Simulation summary

Task: estimate the RPBE result for interstitial C in the coincidence interface of NiSi₂(111), terminated by Si, with TiN(111), terminated by N (one solute atom per 0.88 nm², matched at 7:12 surface cells, rotated by 10.9°, TiN strained by -2.8% and -2.8%) (remark: not checked against measurements; an idealized interface, with no sites tried inside the TiN).
Answer: energy of the solute at its most stable segregation site minus that at an interstitial site in bulk NiSi₂ -2.14 eV